First-principles data

r2SCAN+rVV10 gives InSbTe<sub>3</sub> (P2<sub>1</sub>/m) (remark: without LO-TO splitting) a highest Γ-point phonon frequency of 174 1/cm.
r²SCAN predicts that Li-natrolite (Li<sub>2</sub>Al<sub>2</sub>Si<sub>3</sub>O<sub>10</sub>·2H<sub>2</sub>O) has a F<sub>vib</sub> including zero-point energy at 50 K of 129 meV per atom, a F<sub>vib</sub> including zero-point energy at 100 K of 128 meV per atom, a F<sub>vib</sub> including zero-point energy at 200 K of 121 meV per atom, a F<sub>vib</sub> including zero-point energy at 298 K of 109 meV per atom, a F<sub>vib</sub> including zero-point energy at 600 K of 42 meV per atom and a F<sub>vib</sub> including zero-point energy at 1000 K of -95 meV per atom.